Calculated properties

## Ca<sub>2</sub>GaSi [Amm2]
GGA-PBEsol results
ΔE<sub>f</sub>: -0.6 eV/atom

## GeC [R3m]
PBEsol+D3(BJ) results
calculated E<sub>g</sub>: 1.9 eV